Simulation summary

Formula; Case; Method; Change in cation energy upon geometry optimization from the neutral structure [eV]
gaseous Se(NH2)(OtBu); name: amido(tert-butoxo)selenium; ωB97M-V//ωB97X-D3(BJ); -0.60